low-density amorphous InGaZnO4 (4.75 g/cm³), O atom (neighbours Zn at 1.94 Å (which has 4 O), Zn at 1.95 Å (4 O), Zn at 2.04 Å (4 O), In at 2.23 Å (3 O); 3.5 Å from the defect) at an O vacancy holding one H (charge -1; as H on metal; the missing O was bonded to 1 In, 1 Ga and 1 Zn; nearest metals In at 1.7 Å, Zn at 1.8 Å, Ga at 2.3 Å, In at 3.7 Å and In at 4.2 Å) by HSE06 ΔSCF on r2SCAN geometries (remark: not checked against measurements; a learned potential made the glass; metals trap two of the electrons, and in HSE06 such forms are almost never as stable as charge +1; without the cell's charged background, about 0.2 eV higher per unit of positive charge) -> O 1s core-level binding energy shift relative to the O average in the defect-free film -0.34 eV